DFT results

wurtzite GaN (P63mc), Mn on Ga's site next to a vacancy of Ga, charge -3, spin 2, about Cs symmetry, nucleus: Ga with 4 N at 1.90 to 1.95 Å, 3.23 Å from the atom with the most spin / DD-PBE0 on HSE06 geometries (remark: may be spin-contaminated; the isotropic part lacks core polarization) / A_iso(⁶⁹Ga): 18.0 MHz / ⁶⁹Ga anisotropic hyperfine parameter b (A∥ = a + 2b): 1.01 MHz
beta-gallium(III) oxide, (Zn_Ga + Al_Ga) complex, charge 0, spin 1/2, on the Ga site with 4 O at a mean 1.84 Å and the Ga site with 6 O at a mean 2.00 Å, about C1 symmetry, nucleus: Ga with 4 O at 1.83 to 1.87 Å, 3.26 Å from the atom with the most spin / r2SCAN on HSE06 geometries (remark: the isotropic part lacks core polarization; in a test radical the isotropic part was over 25% off the all-electron value) / A_iso(⁶⁹Ga): -29.2 MHz / ⁶⁹Ga anisotropic hyperfine parameter b (A∥ = a + 2b): 0.73 MHz
zinc-blende gallium(III) phosphide (F-43m, No. 216), (V_P + Cd_Ga) complex, charge +1, spin 1/2, about Cs symmetry, nucleus: Ga with 4 P at 2.36 to 2.39 Å, 3.68 Å from the atom with the most spin, mean of 2 alike, the lower in isotropic coupling's size of 2 such / PBEsol on HSE06 geometries (remark: this charge is never the stable one; the isotropic part lacks core polarization) / A_iso(⁶⁹Ga): 13.9 MHz / ⁶⁹Ga anisotropic hyperfine parameter b (A∥ = a + 2b): 1.93 MHz
ZB gallium(III) arsenide, (O_As + B_Ga) complex, charge 0, spin 1/2, about C3v symmetry, nucleus: Ga with 4 As at 2.44 to 2.49 Å, 3.9 Å from the atom with the most spin, mean of 6 alike / r2SCAN on HSE06 geometries (remark: this charge is never the stable one; the isotropic part lacks core polarization; in a test radical the isotropic part was over 25% off the all-electron value) / A_iso(⁶⁹Ga): 51.0 MHz / ⁶⁹Ga anisotropic hyperfine parameter b (A∥ = a + 2b): 1.64 MHz